Calculated properties

[GGA-PBEsol] GeSiO4 (space group Cmmm), -1% biaxial strain in the (001) plane: mean atomic volume = 9 A^3/atom